Calculated properties

Within r²SCAN, an In atom (bonded to 4 O; 3.09 Å from the defect) at interstitial H (charge +1; as a hydroxyl; nearest metals Ga at 2.5 Å, In at 2.7 Å, In at 2.8 Å, Ga at 3.1 Å and In at 3.1 Å) in InGaZnO4 with an amorphous structure (remark: such values missed their lab check, which had only other elements; a learned potential made the glass) is found to have a quadrupole coupling C_Q of ¹¹⁵In of -149 MHz and a field-gradient asymmetry η of 0.30.